Calculated properties

Task: estimate the r2SCAN+rVV10 result for Sr2GeSe4 in #11.
Answer: 4s-projected electron count per Ge site in the occupied bands 1.2, centre of gravity of the occupied Ge 4s states with respect to the top of the valence band -9.71 eV, 4p-projected electron count per Ge site in the occupied bands 2.3, 4p-projected electron count per Se site in the occupied bands 4.9 and centre of gravity of the occupied Se 4p states with respect to the top of the valence band -1.99 eV

Q: What does r2SCAN+rVV10 give for C6H2NF5 in #9?
A: The 2p-projected electron count per C site in the occupied bands is 2.3, the centre of gravity of the occupied C 2p states with respect to the top of the valence band is -6.40 eV, the 1s-projected electron count per H site in the occupied bands is 0.5, the centre of gravity of the occupied H 1s states with respect to the top of the valence band is -7.91 eV, the 2p-projected electron count per N site in the occupied bands is 4.1 and the centre of gravity of the occupied N 2p states with respect to the top of the valence band is -5.72 eV.

Task: estimate the r2SCAN+rVV10 result for C6H16N2O10Te2V2 in #2.
Answer: 2p-projected electron count per N site in the occupied bands 3.6, centre of gravity of the occupied N 2p states with respect to the top of the valence band -6.59 eV, 1s-projected electron count per H site in the occupied bands 0.6, centre of gravity of the occupied H 1s states with respect to the top of the valence band -5.07 eV, 3d-projected electron count per V site in the occupied bands 3.0 and centre of gravity of the occupied V 3d states with respect to the top of the valence band -3.09 eV

Q: What does r²SCAN give for Zn5Pd2Rh in #139?
A: The 4d-projected electron count per Rh site in the occupied bands is 8.9, the band center ε_4d − EF of occupied Rh states is -2.38 eV, the 4d-projected electron count per Pd site in the occupied bands is 9.5, the band center ε_4d − EF of occupied Pd states is -3.24 eV, the 3d-projected electron count per Zn site in the occupied bands is 10 and the band center ε_3d − EF of occupied Zn states is -7.54 eV.

Task: estimate the r2SCAN+U result for Sr2MnV2O9H in #4.
Answer: 3d-projected electron count per Mn site in the occupied bands 4.9, centre of gravity of the occupied Mn 3d states with respect to the top of the valence band -4.00 eV, 3d-projected electron count per V site in the occupied bands 2.9, centre of gravity of the occupied V 3d states with respect to the top of the valence band -3.98 eV, 2p-projected electron count per O site in the occupied bands 4.9 and centre of gravity of the occupied O 2p states with respect to the top of the valence band -3.15 eV

Q: What does r2SCAN+U+rVV10 give for FeMg5Cl12 in #12?
A: The 3d-projected electron count per Fe site in the occupied bands is 6.2, the centre of gravity of the occupied Fe 3d states with respect to the top of the valence band is -3.47 eV, the 3p-projected electron count per Cl site in the occupied bands is 5.7 and the centre of gravity of the occupied Cl 3p states with respect to the top of the valence band is -2.66 eV.

Q: What does r²SCAN give for K2BrClF8 in Immm?
A: The 3p-projected electron count per K site in the occupied bands is 6.0, the centre of gravity of the occupied K 3p states with respect to the top of the valence band is -11.13 eV, the 4p-projected electron count per Br site in the occupied bands is 3.3, the centre of gravity of the occupied Br 4p states with respect to the top of the valence band is -3.99 eV, the 3p-projected electron count per Cl site in the occupied bands is 3.4 and the centre of gravity of the occupied Cl 3p states with respect to the top of the valence band is -5.05 eV.

Q: What does r²SCAN give for SrReO4Cl in C2/m?
A: The 5d-projected electron count per Re site in the occupied bands is 3.8, the centre of gravity of the occupied Re 5d states with respect to the top of the valence band is -5.89 eV, the 2p-projected electron count per O site in the occupied bands is 4.7, the centre of gravity of the occupied O 2p states with respect to the top of the valence band is -3.74 eV, the 3p-projected electron count per Cl site in the occupied bands is 5.8 and the centre of gravity of the occupied Cl 3p states with respect to the top of the valence band is -0.67 eV.

Task: estimate the r²SCAN result for KMn(CN)3 in P21/c.
Answer: 3p-projected electron count per K site in the occupied bands 6.0, centre of gravity of the occupied K 3p states with respect to the top of the valence band -13.80 eV, 3d-projected electron count per Mn site in the occupied bands 5.5, centre of gravity of the occupied Mn 3d states with respect to the top of the valence band -2.46 eV, 2p-projected electron count per C site in the occupied bands 2.5 and centre of gravity of the occupied C 2p states with respect to the top of the valence band -4.82 eV

Q: What does r2SCAN+rVV10 give for Ag2CuBrCl2 in Cmc21?
A: The 3p-projected electron count per Cl site in the occupied bands is 5.6 and the centre of gravity of the occupied Cl 3p states with respect to the top of the valence band is -3.88 eV.

Q: What does r2SCAN+rVV10 give for SnBi2Se4 in #166?
A: The 4p-projected electron count per Se site in the occupied bands is 4.5 and the centre of gravity of the occupied Se 4p states with respect to the top of the valence band is -2.67 eV.

Task: estimate the r²SCAN result for Fe2CoPdN in P4/mmm.
Answer: 3d-projected electron count per Fe site in the occupied bands 6.5, band center ε_3d − EF of occupied Fe states -3.48 eV, 3d-projected electron count per Co site in the occupied bands 7.7, band center ε_3d − EF of occupied Co states -2.45 eV, 4d-projected electron count per Pd site in the occupied bands 9.4 and band center ε_4d − EF of occupied Pd states -3.43 eV

Task: estimate the r²SCAN result for AgMg3 in #194.
Answer: 4d-projected electron count per Ag site in the occupied bands 9.9 and band center ε_4d − EF of occupied Ag states -5.28 eV

Task: estimate the r²SCAN result for Nb3Cs4Si4O17 in #12.
Answer: 5p-projected electron count per Cs site in the occupied bands 5.9, centre of gravity of the occupied Cs 5p states with respect to the top of the valence band -9.70 eV, 4d-projected electron count per Nb site in the occupied bands 2.6, centre of gravity of the occupied Nb 4d states with respect to the top of the valence band -6.58 eV, 3p-projected electron count per Si site in the occupied bands 0.9 and centre of gravity of the occupied Si 3p states with respect to the top of the valence band -7.90 eV

Task: estimate the r²SCAN result for TaCuZn2 in P4mm.
Answer: 5d-projected electron count per Ta site in the occupied bands 4.4, band center ε_5d − EF of occupied Ta states -2.14 eV, 3d-projected electron count per Cu site in the occupied bands 9.7, band center ε_3d − EF of occupied Cu states -3.42 eV, 3d-projected electron count per Zn site in the occupied bands 10 and band center ε_3d − EF of occupied Zn states -7.66 eV

Task: estimate the r2SCAN+rVV10 result for (NH4)4(CO3)(HCO3)2·H2O in #42.
Answer: 2p-projected electron count per N site in the occupied bands 4.2 and centre of gravity of the occupied N 2p states with respect to the top of the valence band -6.99 eV

Task: estimate the r2SCAN+rVV10 result for Ca(O2)2 (calcium superoxide) in #10.
Answer: 2p-projected electron count per O site in the occupied bands 4.2 and centre of gravity of the occupied O 2p states with respect to the top of the valence band -4.55 eV

Task: estimate the r2SCAN+rVV10 result for SnPtO4 in #12.
Answer: 5d-projected electron count per Pt site in the occupied bands 7.6, centre of gravity of the occupied Pt 5d states with respect to the top of the valence band -3.36 eV, 5s-projected electron count per Sn site in the occupied bands 0.7, centre of gravity of the occupied Sn 5s states with respect to the top of the valence band -6.54 eV, 5p-projected electron count per Sn site in the occupied bands 0.8 and centre of gravity of the occupied Sn 5p states with respect to the top of the valence band -4.62 eV

Q: What does r2SCAN+U give for ZrU2K3O9 in #156?
A: The 4d-projected electron count per Zr site in the occupied bands is 1.7, the centre of gravity of the occupied Zr 4d states with respect to the top of the valence band is -3.68 eV, the 2p-projected electron count per O site in the occupied bands is 4.7 and the centre of gravity of the occupied O 2p states with respect to the top of the valence band is -2.83 eV.

Q: What does r²SCAN give for SnIn4HgS8 in #160?
A: The 5d-projected electron count per Hg site in the occupied bands is 9.9, the band center ε_5d − EF of occupied Hg states is -7.74 eV, the 5s-projected electron count per In site in the occupied bands is 1.0, the band center ε_5s − EF of occupied In states is -7.39 eV, the 5p-projected electron count per In site in the occupied bands is 1.5 and the 5s-projected electron count per Sn site in the occupied bands is 1.8.

Q: What does r²SCAN give for Pd5ZnSb in P4/mmm?
A: The 5p-projected electron count per Sb site in the occupied bands is 3.2 and the band center ε_5p − EF of occupied Sb states is -4.00 eV.

Q: What does r²SCAN give for Ga3CuSr in #63?
A: The 3d-projected electron count per Cu site in the occupied bands is 9.7, the band center ε_3d − EF of occupied Cu states is -3.30 eV, the 4s-projected electron count per Ga site in the occupied bands is 1.2, the band center ε_4s − EF of occupied Ga states is -6.16 eV, the 4p-projected electron count per Ga site in the occupied bands is 2.4 and the band center ε_4p − EF of occupied Ga states is -2.93 eV.

Task: estimate the r²SCAN result for ZnFe4Ge in #12.
Answer: 4p-projected electron count per Ge site in the occupied bands 3.5 and band center ε_4p − EF of occupied Ge states -4.66 eV

Q: What does r²SCAN give for PdIrSr2N in #123?
A: The 5d-projected electron count per Ir site in the occupied bands is 7.7, the band center ε_5d − EF of occupied Ir states is -2.77 eV, the 4d-projected electron count per Pd site in the occupied bands is 9.7, the band center ε_4d − EF of occupied Pd states is -1.88 eV, the 2p-projected electron count per N site in the occupied bands is 4.3 and the band center ε_2p − EF of occupied N states is -5.02 eV.

Q: What does r2SCAN+U give for VNi3Cs2F12 in #166?
A: The 5p-projected electron count per Cs site in the occupied bands is 6.0, the centre of gravity of the occupied Cs 5p states with respect to the top of the valence band is -6.42 eV, the 3d-projected electron count per Ni site in the occupied bands is 8.1, the centre of gravity of the occupied Ni 3d states with respect to the top of the valence band is -2.06 eV, the 3d-projected electron count per V site in the occupied bands is 2.7 and the centre of gravity of the occupied V 3d states with respect to the top of the valence band is -4.58 eV.

Task: estimate the r²SCAN result for FeTc3O12 in R3c.
Answer: 3d-projected electron count per Fe site in the occupied bands 5.7, centre of gravity of the occupied Fe 3d states with respect to the top of the valence band -3.84 eV, 4d-projected electron count per Tc site in the occupied bands 4.2, centre of gravity of the occupied Tc 4d states with respect to the top of the valence band -4.50 eV, 2p-projected electron count per O site in the occupied bands 4.6 and centre of gravity of the occupied O 2p states with respect to the top of the valence band -2.25 eV

Q: What does r²SCAN give for Fe2TbSi2 in #139?
A: The 5d-projected electron count per Tb site in the occupied bands is 2.4, the band center ε_5d − EF of occupied Tb states is -2.86 eV, the 3d-projected electron count per Fe site in the occupied bands is 6.8, the band center ε_3d − EF of occupied Fe states is -2.75 eV, the 3p-projected electron count per Si site in the occupied bands is 3.1 and the band center ε_3p − EF of occupied Si states is -3.42 eV.

Task: estimate the r²SCAN result for Ca2Rh3CuGe4 in P-4m2.
Answer: 4p-projected electron count per Ge site in the occupied bands 3.0 and band center ε_4p − EF of occupied Ge states -3.46 eV

Q: What does r²SCAN give for Ga4Pt4Y3 in #71?
A: The 4d-projected electron count per Y site in the occupied bands is 2.0, the band center ε_4d − EF of occupied Y states is -2.97 eV, the 5d-projected electron count per Pt site in the occupied bands is 9.0, the band center ε_5d − EF of occupied Pt states is -3.70 eV, the 4s-projected electron count per Ga site in the occupied bands is 1.1 and the band center ε_4s − EF of occupied Ga states is -6.90 eV.

Q: What does r²SCAN give for BaHfS3 (barium hafnium sulfide) in #62?
A: The 5p-projected electron count per Ba site in the occupied bands is 6.0, the centre of gravity of the occupied Ba 5p states with respect to the top of the valence band is -12.33 eV, the 5d-projected electron count per Hf site in the occupied bands is 2.6, the 3p-projected electron count per S site in the occupied bands is 4.9 and the centre of gravity of the occupied S 3p states with respect to the top of the valence band is -2.24 eV.

Q: What does r²SCAN give for Ga2Au3Ag2 in #12?
A: The 4p-projected electron count per Ga site in the occupied bands is 2.4 and the band center ε_4p − EF of occupied Ga states is -4.18 eV.

Task: estimate the r²SCAN result for GaNi14Mn in #38.
Answer: 4p-projected electron count per Ga site in the occupied bands 2.8 and band center ε_4p − EF of occupied Ga states -4.50 eV